Simulation summary

When Mo4Cr9 [R-3m] is calculated with HSE06 hybrid DFT, the ΔH_f is 0.9 eV/atom. We ran N12 on ordered Sn0.3125Ge0.25Si0.4375 [No. 6] and found that its ΔH_f is 0.2 eV/atom. We ran HSE06 hybrid DFT on Ti5NbRu6 [Immm] (remark: doubtful: it includes the strain energy of another functional's geometry) and found that its ΔH_f is -0.9 eV/atom. When a sheet of MoReS4 [Pc] (1 layer) is calculated with r2SCAN meta-GGA (remark: doubtful: it includes the strain energy of another functional's geometry), the ΔH_f is -0.7 eV/atom. We ran r2SCAN+D3(BJ)-ATM+SOC on ordered Mg0.2Cd0.4Hg0.4S [No. 44] (remark: doubtful: it includes the strain energy of another functional's geometry) and found that its ΔH_f is -0.8 eV/atom. We ran HSE06 hybrid DFT on CaAu2GaAl [I-4m2] (remark: doubtful: it includes the strain energy of another functional's geometry) and found that its ΔH_f is -0.6 eV/atom. When ordered Hf0.5Zr0.5O [No. 150] is calculated with optB86b-vdW (remark: doubtful: it includes the strain energy of another functional's geometry), the ΔH_f is -2.9 eV/atom. We ran SCAN on ordered In0.5Ga0.5S0.5Se0.5 [No. 31] (remark: doubtful: it includes the strain energy of another functional's geometry) and found that its ΔH_f is -0.6 eV/atom. We ran HSE06 hybrid DFT on BaMgAu [No. 189] (remark: doubtful: it includes the strain energy of another functional's geometry) and found that its ΔH_f is -0.5 eV/atom. We ran MACE-MPA-0 (machine-learned potential) on Na4OBr2 [No. 139] and found that its ΔH_f is -1.6 eV/atom. We ran HSE06 hybrid DFT on NiAg2Cu4 [No. 160] (remark: doubtful: it includes the strain energy of another functional's geometry) and found that its ΔH_f is 0.2 eV/atom. We ran AM05 on ordered Ba1.5Sr0.5CuAsO [No. 6] (remark: doubtful: it includes the strain energy of another functional's geometry) and found that its ΔH_f is -1.4 eV/atom. When FrAlPo2 [No. 15] is calculated with DFT (PBEsol), the ΔH_f is -0.6 eV/atom. When ordered Ba0.25Sr0.75PtTe [No. 12] is calculated with DFT (PBEsol), the ΔH_f is -1.1 eV/atom. We ran r2SCAN+D3(BJ) on Hf2Pt2InSb [No. 122] and found that its ΔH_f is -1.0 eV/atom. When Mn3Fe6CoNi5 [No. 8] is calculated with DFT (PBEsol) (remark: doubtful), the ΔH_f is 0.0 eV/atom. When Hf4TaN4 [I4/m] is calculated with r2SCAN+SOC, the ΔH_f is -1.6 eV/atom. When Sc2Ag2Cr3WO16 [No. 115] is calculated with r2SCAN meta-GGA, the ΔH_f is -2.0 eV/atom. When YLuInSc3Pd6 [No. 44] is calculated with optPBE-vdW, the ΔH_f is -0.9 eV/atom. When In4PAs2Sb [I-42m] is calculated with SevenNet-l3i5 (machine-learned potential), the ΔH_f is -0.2 eV/atom. When Mg3IrGa3Ge2 [No. 189] is calculated with DFT (PBEsol), the ΔH_f is -0.3 eV/atom. We ran rVV10 on a sheet of SnAt2 [P63mc] (1 layer) and found that its ΔH_f is -0.5 eV/atom. When PbSn5Se6 [No. 12] is calculated with mBEEF, the ΔH_f is -0.3 eV/atom. When BeCdSe2 [No. 33] is calculated with MACE-MPA-0+D3(BJ) (machine-learned potential), the ΔH_f is -0.7 eV/atom. When HfTi4MoSi4 [No. 83] is calculated with r2SCAN meta-GGA, the ΔH_f is -0.8 eV/atom. We ran MACE-MPA-0 (machine-learned potential) on La3Zn2CdGa9 [No. 22] and found that its ΔH_f is -0.5 eV/atom. When V3WRh8 [No. 12] is calculated with r2SCAN meta-GGA, the ΔH_f is -0.3 eV/atom. When Rb2CdCl2Br2 [I4/mmm] is calculated with DFT (PBEsol), the ΔH_f is -1.6 eV/atom. We ran vdW-DF on ordered ReS0.5Te1.5 [No. 2] (remark: doubtful: it includes the strain energy of another functional's geometry) and found that its ΔH_f is 0.0 eV/atom. When ScZrP2 [P4/mmm] is calculated with r2SCAN meta-GGA, the ΔH_f is -1.6 eV/atom. When Y5SiSe4 [No. 87] is calculated with r2SCAN meta-GGA, the ΔH_f is -1.9 eV/atom. We ran r2SCAN meta-GGA on Na4CuAgCl6 [No. 65] and found that its ΔH_f is -1.6 eV/atom.